Simulation summary

According to r²SCAN, a neutral Ti antisite on the Mo site (site 3 of 3) in TiMo3Ge7Si (space group Pm) (periodic cell with 24 atoms) has a density of states within about 0.4 eV of the Fermi level of 0.435 states/eV per atom.
According to HSE06+D3(BJ), a neutral Mo antisite on the Nb site (site 1 of 2) in Nb2MoVS8 (space group Pmm2) (periodic cell with 24 atoms) has a density of states within about 0.4 eV of the Fermi level of 0.134 states/eV per atom, a spin polarisation near the Fermi level of 4.24 %, a net spin moment of the cell of 4.014 μB and a largest spin moment on one atom of 1.420 μB.